compound & case & functional & remark & lower limit of log10 of the uptake rate on oxidised Cu over that on SiOCH (150 °C) & lower limit of log10 of the uptake rate on oxidised Cu over that on SiOCH (250 °C) & lower limit of log10 of the uptake rate on oxidised Cu over that on SiOCH (350 °C) & upper limit of log10 of the uptake rate on oxidised Cu over that on SiOCH (150 °C) & upper limit of log10 of the uptake rate on oxidised Cu over that on SiOCH (250 °C) & upper limit of log10 of the uptake rate on oxidised Cu over that on SiOCH (350 °C) \\
\hline
Cu$_2$O(100) at a bridging OH coverage of 5.6 nm⁻² (a proxy for the native oxide on Cu) versus methyl-modified amorphous SiO$_2$ at Si-CH$_3$ and OH coverages of 2.8 and 1.4 nm⁻², respectively (a proxy for SiOCH) & initial uptake of tricarbonyl(trimethylenemethane)ruthenium after the inhibitor bis(dimethylamino)dimethylsilane (100 Pa; a layer with a one-molecule gap in each cell wherever it stays, which leaves SiOCH with none), at 10 Pa precursor & transition-state theory on HSE06-D3(BJ)//r²SCAN+rVV10 (no better than guessing on published processes) & r2SCAN+rVV10 missed its lab check on sticking probabilities; first steps on ideal surfaces, not a film's selectivity; one patch of a glass that a learned potential made; the limits are for a further step that takes 1 s or no time; the slab may have a lower form; this approach missed its lab check on selectivity; uptake on SiOCH may be too low; uptake on oxidised Cu is rough & -4.3 & -5.6 & -5.4 & 1.6 & 2.8 & 4.5 \\